## ZnSiO3 (R32), ε_biax = -1.5% in the (0001) plane
PBEsol results
remark: doubtful
hole mass (harmonic mean over directions): 1.261 m_e